DFT results

La$_{4}$PSe$_{3}$ in #139; PET-MAD-S 1.6 (machine-learned potential); K$_{0}$: 70 GPa
ScAl$_{6}$GaN$_{8}$ in #156, ε = +3.6% along [0001], all other strain components zero; HSE06; lowest photon energy hν with α ≥ 10 μm⁻¹: 4.915 eV; spectral reflectance at 589 nm: 13.14 %; n at 589 nm: 2.137; extinction coefficient κ (λ = 589 nm): 0.000; n at 193 nm: 2.564; extinction coefficient κ (λ = 193 nm): 0.551
Cu$_{2}$CoAl$_{4}$ in #123; PBEsol; cell volume per atom: 13.5 Å³ per atom
Mg$_{2}$BeCd$_{2}$HgS$_{6}$ in #6; r2SCAN; calculated energy band gap: 2.08 eV